First-principles data

crystal & system & theory & remark & result \\
\hline
bare non-crystalline InGaZnO$_4$ & surface Zn atom (bonded to 2 O, and to C of the adsorbate; 2.9 Å below the adsorbate-free surface's top heavy atom) beside intact adsorbed hexafluorobutadiene, adsorbate coverage of 0.86 per nm² & r²SCAN ΔSCF on r²SCAN+rVV10 geometries & its lab check passed, but had no case like this; one small patch, and a learned potential made the glass; a bond of the surface opens & Zn 2p3/2 BE shift from the substrate signal 0.47 eV; initial-state contribution to the Zn 2p3/2 core-level shift relative to the substrate peak 0.82 eV; final-state term of ΔE$_B$(Zn 2p3/2) relative to the substrate peak -0.35 eV \\
fluorinated wurtzite ZnO(10-10), with 11.9 F per nm² & surface Zn atom (bonded to 3 O and F; 2.6 Å below the surface's top heavy atom; one of 4 alike) & HSE06 ΔSCF on r²SCAN+rVV10 geometries & its lab check passed, but had no case like this; the surface is metastable, as it has a lower form & Zn 2p3/2 BE shift from the substrate signal 0.02 eV \\